Formula, System, Functional, Remark, ΔE(free molecule + empty glass → pre-reaction complex) [eV]
amorphous SiOCN with 11% H (modelled as Si40O40N18C10H14), "reaction Si-O + H2S → Si-SH + H-O of one molecule with one Si-O bond, at one 1.62 Å bond picked as typical, with the attacked Si bonded to 3 O and 1 N, and the leaving O to 2 Si at an angle of 120° to the bond", rev-vdW-DF2 on r2SCAN+rVV10 geometries, not checked against measurements; the glass is a bond-switching model, -0.39
amorphous GeSe, "reaction Ge-Se + H2 → Ge-H + H-Se of one molecule with one Ge-Se bond, at one 2.38 Å bond picked as typical, with the attacked Ge bonded to 2 Se and 2 Ge, and the leaving Se to 2 Ge at an angle of 105° to the bond", r2SCAN+rVV10, not checked against measurements; a learned potential made the glass, 0.59